Calculated properties

Task: estimate the r2SCAN+rVV10 result for RbFrAt2 (R-3m).
Answer: formation enthalpy -1.5 eV atom⁻¹

Q: What does r2SCAN+U give for FeEu2SbO6 (C2/m)?
A: The Fe-site Vzz is 16.6 ×10²¹ V/m², the asymmetry parameter of the electric field gradient at Fe is 0.00, the Sb-site Vzz is 2.28 ×10²¹ V/m², the asymmetry parameter of the electric field gradient at Sb is 0.82, the Sb NQCC (absolute value) is 29.9 MHz and the highest pure quadrupole resonance frequency of antimony is 8.16 MHz.

Task: estimate the r2SCAN result for the 99Ru nuclear gamma resonance (NGR) spectrum of Ag2RuLa8 (C2/m).
Answer: Ru IS vs. Ru metal 0.18 mm/s, Mössbauer quadrupole coupling of ruthenium 1.14 mm/s, Ru-site Vzz 14.7 ×10²¹ V/m² and asymmetry parameter of the electric field gradient at Ru 0.77

Task: estimate the r2SCAN result for the 193Ir Mössbauer spectrum of Ir7Al (Fm-3m).
Answer: average isomer shift relative to Ir metal 0.05 mm/s

Q: What does r2SCAN+rVV10 shifted to the HSE06 gap give for C7H6ClNO2 (P-1)?
A: The long-wavelength index of refraction is 1.78, the high-frequency dielectric constant ε∞ is 3.16, the index of refraction at 589 nm is 1.82, the optical anisotropy Δn in the long-wavelength limit is 0.471, the birefringence at 589 nm is 0.534 and the Abbe's number is 23.

Task: estimate the r2SCAN result for Rb3PuV2O8 (P-3m1).
Answer: formation enthalpy -2.7 eV atom⁻¹

Task: estimate the r2SCAN with spin–orbit coupling result for Al2RaSb2O7 (R32).
Answer: r²SCAN bandgap including SOC 3.83 eV

Task: estimate the r2SCAN result for Zn15Pd2Ca2 (R-3m).
Answer: compression modulus 86 GPa

Task: estimate the r2SCAN+rVV10 result for La8Ge3PTe4 (R-3m).
Answer: CIE L* 63, CIELAB a* (+ red, − green) -1, b* (CIELAB color) -4 and CIELAB chroma C* 4

Q: What does r2SCAN give for Zn3Pd2Rh (P4/mmm)?
A: The shear modulus is 59.9 GPa, the modulus of elasticity is 161 GPa, the Poisson's ratio is 0.34, the ρ is 10.4 g/cm3, the bulk modulus is 172 GPa and the universal anisotropic index is 2.1.

Q: What does r2SCAN give for ZnNiCa (Imma)?
A: The partial DOS of Ca 3d states at EF per eV and Ca atom is 0.53, the partial DOS of Ni 3d states at EF per eV and Ni atom is 0.54 and the partial DOS of Zn 3d states at EF per eV and Zn atom is 0.016.

Q: What does r2SCAN+U give for MoSnCrO6 (P4_2nm)?
A: The mean local plus induced spin moment per Cr atom is 3 Bohr magnetons and the mean local plus induced spin moment per Mo atom is 1 Bohr magnetons.

Q: What does r2SCAN give for SeO2 (P4_12_12)?
A: The conduction-band effective mass parallel to the ab plane is 7.2 m_e and the electron effective mass along c is 1.1 m_e.

Task: estimate the r2SCAN+rVV10 shifted to the HSE06 gap result for C8H5F (P2_1).
Answer: energy at which direct absorption first reaches 1 per micrometre 4.60 eV, calculated absorption threshold measured from the band-gap energy 0.18 eV, energy at which direct absorption first reaches 10 per micrometre 4.60 eV, direct optical absorption coefficient α at λ = 589 nm 0.00 per μm and theoretical maximum power conversion efficiency of a 0.5 μm thick solar cell from direct absorption 0.0 %

Q: What does r2SCAN give for Sc6SiTe3S2 (C2/m)?
A: The volume-normalised absorption cross-section of a small spherical particle in water over 400–700 nm is 17 μm²/μm³ and the volume-normalised absorption cross-section of a small spherical particle in water over 700–1350 nm is 10 μm²/μm³.

Task: estimate the r2SCAN result for PbAu2Sr2 (Cmmm).
Answer: width of the energy range where the principal components of Re ε differ in sign 0.17 eV and interband ε2 averaged over 800–2500 nm 17

Task: estimate the r2SCAN result for K2CdPb (Cmcm).
Answer: K-site Vzz -1.00 ×10²¹ V/m², asymmetry parameter of the electric field gradient at K 0.63, K NQCC (absolute value) 1.46 MHz, highest pure quadrupole resonance frequency of potassium 0.776 MHz, Cd-site Vzz -22.1 ×10²¹ V/m² and asymmetry parameter of the electric field gradient at Cd 0.20

Task: estimate the r2SCAN result for AgIn5O8 (F-43m).
Answer: O 2p orbital occupancy per atom 4.9 and EF-referenced center of mass of the occupied O 2p partial DOS -3.60 eV

Q: What does r2SCAN shifted to the HSE06 gap give for YHS (P-6m2)?
A: The refractive index for 589 nm light polarised normal to the c axis is 2.75 and the refractive index along the c axis at 589 nm is 2.70.

Task: estimate the r2SCAN+rVV10 result for Bi4(P2Se6)3 (P-1).
Answer: elastic tensor component C44 10.7 GPa, elastic tensor component C55 15.8 GPa, elastic tensor component C66 15.0 GPa, elastic tensor component C14 1.1 GPa, elastic tensor component C15 -0.6 GPa and elastic tensor component C16 1.2 GPa

Q: What does r2SCAN give for Na2LuMoO8P (Ibca)?
A: The formation enthalpy is -2.7 eV atom⁻¹.

Task: estimate the r2SCAN+rVV10 result for NpPdCl6 (C2/m).
Answer: mh* (13° from a*) 4.5 m_e, hole effective mass mh* at 13° from [001] 15 m_e and mh* (∥ b) 30 m_e

Task: estimate the r2SCAN result for Y3Al2Si4 (C2/m).
Answer: Y 4d orbital occupancy per atom 2.3, EF-referenced center of mass of the occupied Y 4d partial DOS -2.77 eV, Al 3p orbital occupancy per atom 2.2, EF-referenced center of mass of the occupied Al 3p partial DOS -4.06 eV, Si 3p orbital occupancy per atom 3.0 and EF-referenced center of mass of the occupied Si 3p partial DOS -4.12 eV

Q: What does r2SCAN shifted to the HSE06 gap give for V2Cu2BaO8 (I-42d)?
A: The refractive index for 589 nm light polarised normal to the c axis is 2.12 and the refractive index along the c axis at 589 nm is 2.13.